DFT results

| crystal | space group | system | method | calculated lowest direct band-gap energy E_dir [eV] |
|---|---|---|---|---|
| SnSi3O8 | Cmmm | on the lattice of GeSi3O8 | DD-r²SCANH | 8.338 |